Computed values

With r2SCAN+rVV10, we obtain for BaBr₆CrRb₂ (space group P1̄, no. 2) a net magnetic moment of 0.00 μB per atom.
Calculations on Si5N2S3Cl10 (space group P1) with r2SCAN+D4 yield a volume of 25.9 Å³ per atom.
With the learned potential PET-MAD, at its own relaxed structure and not DFT's, we obtain for CaAu2Al (space group P63/mmc) a volume by a learned potential of 21.02 Å³ per atom, a formation energy by a learned potential of -0.695 eV per atom and an energy above rivals by a learned potential of 24 meV per atom.
With PBE, we obtain for scrutinyite (lead dioxide) a bulk modulus of 104 GPa. As measured, it has a bulk modulus of 141 GPa (II).
Calculations on stannite copper cadmium tin sulfide with r²SCAN yield a net magnetic moment of 0.00 μB per atom.
With r²SCAN, we obtain for HfMnPt₂ (space group Fm3̄m, no. 225) a largest atomic moment of 4.24 μB, a magnetisation of 0.81 T, a size of the spin polarisation at Fermi level of 15 % and a lead of parallel spins over the best other order of 8 meV per magnetic atom.
With r²SCAN, we obtain for Be₄Pt₄Y (space group P4₂/nmc, no. 137) a net magnetic moment of 0.00 μB per atom.
Calculations on WRe2Ni2Os (space group P21/m) with r²SCAN yield a volume of 13.3 Å³ per atom.